Within DFT-r2SCAN, a complex of Ga on the As site and substitutional C on the As site (Ga(As)–C(As)) in zinc-blende gallium(III) arsenide (charge +1) (remark: the ground state's spin is unsure) is found to have a Bader charge of Ga (one atom 4.3 Å from the defect's centre) of 0.44 e, a Bader charge of As (mean over 2 atoms 4.5 Å from the defect's centre) of -0.63 e, a Bader charge of As (mean over 2 atoms 5.1 Å from the defect's centre) of -0.67 e, a Bader charge of As (mean over 2 atoms 5.2 Å from the defect's centre) of -0.67 e, a Bader charge of As (mean over 2 atoms 5.4 Å from the defect's centre) of -0.63 e and a Bader charge of As (one atom 5.9 Å from the defect's centre) of -0.67 e.